CdSnP2 (space group P-4m2) | GGA-PBEsol (remark: without LO-TO splitting) | highest-frequency Γ mode without LO–TO splitting: 316 cm^-1
orthorhombic Pd2NdSrAs2 (space group Imm2, No. 44) | MACE-MPA-0 (machine-learned potential) (remark: without LO-TO splitting) | highest-frequency Γ mode without LO–TO splitting: 191 cm^-1
tetragonal FeLuSi (space group I4/mmm, No. 139) | GGA-PBEsol (remark: without LO-TO splitting) | highest-frequency Γ mode without LO–TO splitting: 389 cm^-1
hexagonal Ni7V (space group P-6m2, No. 187) | MACE-MPA-0 (machine-learned potential) (remark: without LO-TO splitting) | highest-frequency Γ mode without LO–TO splitting: 285 cm^-1
orthorhombic CrTl2FCl3 (space group Immm, No. 71) | CHGNet 0.3.0 (machine-learned potential) (remark: without LO-TO splitting) | highest-frequency Γ mode without LO–TO splitting: 230 cm^-1
Ba2CdSeO6 (space group Fm-3m) | GGA-PBEsol (remark: without LO-TO splitting) | highest-frequency Γ mode without LO–TO splitting: 675 cm^-1
SrAuPb2Ge (space group I4mm) | PET-OMAD-S (machine-learned potential) (remark: without LO-TO splitting) | highest-frequency Γ mode without LO–TO splitting: 206 cm^-1
orthorhombic Sn3PdRh2La2 (space group Amm2, No. 38) | PET-MAD-S 1.6 (machine-learned potential) (remark: without LO-TO splitting) | highest-frequency Γ mode without LO–TO splitting: 210 cm^-1